gaseous LaEt2(NH2) (name: amidodiethyllanthanum) was studied in ωB97X-D3(BJ), where its net Hirshfeld charge on the La atom equals 0.82 e, its Hirshfeld partial charge of each Et group equals -0.25 e and its Hirshfeld charge of the amido ligand equals -0.33 e.